RPBE//rev-vdW-DF2 gives CH2CCHCCH* dissociation to CHCCHCCH* + H* at the (321) surface of molybdenum (remark: not checked against measurements) a surface reaction energy ΔE, each adsorbate in its own cell of -0.33 eV.

RPBE//rev-vdW-DF2 predicts that the reaction Ru(dmpd)2* → Ru(CH3C(CH)CHC(CH2)CH3)(dmpd)* + H* on Ru(0001) (dmpd: 2,4-dimethylpentadienyl) (remark: this method puts whole depositions too far uphill) has a surface reaction energy ΔE, each adsorbate in its own cell of -1.77 eV.